Compound, Symmetry, Theory, Remark, Calculated energy of the lowest unoccupied state relative to the highest occupied state [eV]
LaSbP2, No. 8, r²SCAN+rVV10, doubtful, 0.060